Computed values

At the vdW-DF-C09 level, the (100) orthorhombic NiSi surface [Pnma] (d_slab = 13.0 Å) (remark: doubtful: it includes the strain energy of another functional's geometry) shows a surface energy of 2.70 J/m2. At the rev-vdW-DF2 level, the (100) AlInSe4Tl2 surface [I-42m] (d_slab = 12.0 Å) (remark: doubtful: it includes the strain energy of another functional's geometry) shows a surface energy of 0.31 J/m2. According to GGA-PBEsol, the (110) GeSiW surface [I4mm] (d_slab = 18.4 Å) has a surface energy of 2.25 J/m2. According to r²SCAN, the (100) surface of Al3PAs2 [I-4m2] (4.0 Å film) has a surface energy of 0.73 J/m2. At the GGA-PBE level, the (11-20) surface of InGa2SbAs2 [P3m1] (8.6 Å film) shows a surface energy of 0.42 J/m2. According to r²SCAN, the (010) InSn surface [C2/m] (d_slab = 11.8 Å) has a surface energy of 0.31 J/m2. At the PET-OMat-S (machine-learned potential) level, the (100) Ag2CuSn surface [Pmn2_1] (d_slab = 6.9 Å) shows a surface energy of 0.64 J/m2. According to PW91, the (100) Bi2O2Se surface [I4/mmm] (d_slab = 5.8 Å) (remark: doubtful: it includes the strain energy of another functional's geometry) has a surface energy of 0.70 J/m2. According to r2SCAN+rVV10, the (010) surface of PtNiGeSi [P21/m] (5.3 Å film) has a surface energy of 1.81 J/m2. At the vdW-DF-C09 level, the (10-10) ordered Sc0.5In0.5N surface [R-3m] (d_slab = 4.7 Å) (remark: doubtful: it includes the strain energy of another functional's geometry) shows a surface energy of 2.86 J/m2. According to vdW-DF-C09, the (11-20) GeMgN2 surface [P3m1] (d_slab = 16.0 Å) (remark: doubtful: it includes the strain energy of another functional's geometry) has a surface energy of 1.36 J/m2. At the r²SCAN level, the (11-20) surface of Pb5SSe2Te2 [R3m] (4.4 Å film) shows a surface energy of 0.21 J/m2. At the DFT-LDA level, the (11-20) B3P2Sb surface [P3m1] (d_slab = 5.1 Å) (remark: doubtful: it includes the strain energy of another functional's geometry) shows a surface energy of 1.68 J/m2. At the GGA-PBEsol level, the (11-20) ordered Zn0.5Cd0.5Se surface [R3m] (d_slab = 8.3 Å) shows a surface energy of 0.32 J/m2. According to MEAM (force field), the (11-20) CoCu surface [P-6m2] (d_slab = 5.0 Å) has a surface energy of 1.68 J/m2. At the revPBE+D3(BJ) level, the (11-20) surface of In2PSb [R3m] (4.4 Å film) (remark: doubtful: it includes the strain energy of another functional's geometry) shows a surface energy of 0.55 J/m2.